First-principles data

Bi2Sb4STe8 (space group Cm), 2D sheet, 1 layer
functional: SCAN+rVV10
remark: doubtful: it includes the strain energy of another functional's geometry
ΔEf: -0.1 eV atom⁻¹

SrIn2SnO6 (space group R3)
functional: HSE06
theoretical max. energy gap near EF: 3.015 eV
theoretical electronic gap between occupied and empty levels: 3.015 eV

Sr2Au2Al (space group C2/m), neutral Sr vacancy (8-fold site), 30-atom cell
functional: PBEsol
electronic density of states near the Fermi level (within about 0.4 eV): 0.611 states/eV per atom

Cd3Zn2Te3Se2 (space group Cm)
functional: r2SCAN+D3(BJ)-ATM
V/N: 29 Å³ per atom

Sc6ReO12 (space group R-3), neutral Sc vacancy, 38-atom cell, from the pure elements
functional: rMS-RPBEl
remark: doubtful: it includes the strain energy of another functional's geometry
defect formation energy: 9.6 eV

β-Mn3Al9Si
functional: PBEsol+DMFT
largest lasting magnetic moment of any d shell in the paramagnetic regime: 0.857 μB
largest instantaneous d-electron local moment: 2.062 μB

Sr2PtSn6 (space group P-3m1), (0001) face, 6.0 Å film
functional: r2SCAN
specific surface energy: 0.6 J/m²

K3NaFeCl6 (space group R-3c), Cs atom occupying a K lattice site (Cs_{K}), 1 in 12
functional: HSE06
total spin magnetic moment of the cell: 16 μB
largest local magnetic moment (spin contribution): 3.696 μB

Pb3CdSeTe3 (space group Amm2), (010) face, 22.0 Å film
functional: HSE06
vertical distance between the film's topmost and bottommost nuclei: 21.93 Å
shortest interatomic distance d_min: 2.623 Å

SrCaYO3 (space group C2/m)
functional: r2SCAN
ρ: 4.951 g/cm3
average nearest-neighbor distance: 2.403 Å
unit-cell parameter a: 18.15 Å
cell parameter along the b axis: 3.455 Å
lattice constant c: 5.996 Å
β (conventional cell): 109.3 degrees

MgLu3Rh3Cu2 (space group Amm2)
functional: BEEF-vdW
theoretical band gap Eg: 0.0 eV

FeAg3F7 (space group Cmmm), neutral Ag vacancy (8-fold site), 33-atom cell
functional: PBEsol
remark: not the ground state
electronic density of states near the Fermi level (within about 0.4 eV): 0.459 states/eV per atom
degree of spin polarisation around EF: 30.53 %
total spin magnetic moment of the cell: 11.02 μB
largest local magnetic moment (spin contribution): 3.746 μB